Calculations on NiSi2 (space group Fm-3m) with PBEsol yield an enthalpy of formation of -0.45 eV/atom. In the lab, NiSi2 (Fm-3m) shows a formation enthalpy of -94.5 kJ/mol (298 K).
Calculations on Ba2 Cu1 (space group #38) with PET-OMat-S (machine-learned potential) yield an enthalpy of formation of 0.06 eV/atom.
With SG4, we obtain for Al1 In2 N3 Ti6 (space group #12) an enthalpy of formation of -1.17 eV/atom.
Calculations on CaTaNbO6 (space group Cm) with r2SCAN+rVV10 yield an enthalpy of formation of -3.21 eV/atom.
With PBEsol, we obtain for half-Heusler TiIrAs (space group #216) an enthalpy of formation of -0.82 eV/atom.
With LDA, we obtain for Cu1 In1 Sn1 (space group #131) an enthalpy of formation of 0.02 eV/atom.
Calculations on S3 Te1 Zn4 (space group #160) with HSE06 yield an enthalpy of formation of -0.83 eV/atom.
With MACE-MPA-0+D3(BJ) (machine-learned potential), we obtain for Cs2 Se3 Zr1 (space group #63) an enthalpy of formation of -1.40 eV/atom.
With vdW-DF3-opt2, we obtain for Cd1 Cu4 S4 Se1 (space group #160) (remark: doubtful: it includes the strain energy of another functional's geometry) an enthalpy of formation of -0.27 eV/atom.
With LDA, we obtain for Mn1 O1 Sc2 (space group #160) (remark: doubtful: it includes the strain energy of another functional's geometry) an enthalpy of formation of -1.47 eV/atom.
Calculations on thortveitite-type In2Ge2O7 with PBEsol yield an enthalpy of formation of -1.68 eV/atom.
With LDA, we obtain for Al3 As3 Bi2 In2 (space group #160) (remark: doubtful: it includes the strain energy of another functional's geometry) an enthalpy of formation of -0.10 eV/atom.
Calculations on F1 I1 K1 (space group #139) with LDA (remark: doubtful: it includes the strain energy of another functional's geometry) yield an enthalpy of formation of -2.02 eV/atom.
With LDA, we obtain for As4 Ga3 In2 Sb1 (space group #44) an enthalpy of formation of -0.22 eV/atom.
Calculations on Mo3 Nb1 Ta1 W1 (space group #6) with r2SCAN yield an enthalpy of formation of -0.14 eV/atom.
With MS2, we obtain for Bi1 Li2 Lu1 Te4 (space group #10) (remark: doubtful: it includes the strain energy of another functional's geometry) an enthalpy of formation of -0.89 eV/atom.